DFT results

According to r2SCAN, rhombohedral Bi2LaFeO6 (R3) (remark: doubtful: it includes the strain energy of another functional's geometry) has an energy of mixing from BiFeO3 and BiLaO3 in the R3c structure of 58.60 meV/atom.